Simulation summary

With r2SCAN+D3(BJ)+SOC, we obtain for triclinic In2Ga4NP4As in No. 1 a formation enthalpy of -0.39 eV/atom.

Calculations on tetragonal Cs2Sr2PBi in No. 99 (biaxial ε∥ = +3%, (100) plane) with r²SCAN yield a lowest ω_opt(Γ) (< 0 if imaginary) of 18.82 cm^-1.

Calculations on Ba4Cd2BiAsSb2 in Pm with HSE yield a me* of 0.39 m_0.

With PET-OMAD-S (machine-learned potential), we obtain for tetragonal LaMo2Si2C in No. 123 (+2.4% axial strain along [110] at fixed cross-section) (remark: without LO-TO splitting) a highest Γ-point phonon frequency of 543 cm^-1.

With SevenNet-l3i5+D3(BJ) (machine-learned potential), we obtain for tetragonal ordered Cs0.5Rb1.5S in No. 115 (remark: without LO-TO splitting) a highest Γ-point phonon frequency of 169 cm^-1.

With GGA-PBEsol, we obtain for Sn2SiC3 in Imm2 an empirically estimated Vickers hardness of 16.77 GPa, a speed of sound (longitudinal, polycrystalline) of 7.142 km s⁻¹, a speed of sound (shear waves, polycrystal) of 4.291 km s⁻¹ and a θD^el of 588.6 K.

Calculations on CdHg3Te4 in R3m with optB88-vdW yield a V/N of 37.4 A^3/atom.

With LDA, we obtain for orthorhombic Li2AgAuTiS4 in No. 23 a V/N of 19.2 A^3/atom.